Calculated properties

CaYSe2 in P4/mmm by r2SCAN -> formation energy -2.15 eV/atom
rhombohedral In$_3$O$_6$Sn in No. 148 by r2SCAN -> formation energy -1.70 eV/atom